r2SCAN run on Ba₃MgRu₂O₉ (P3̄m1, No. 164) finished: average on-site force constant of Ba = 120 N/m, average on-site force constant of Mg = 126 N/m, average on-site force constant of Ru = 527 N/m, average on-site force constant of O = 174 N/m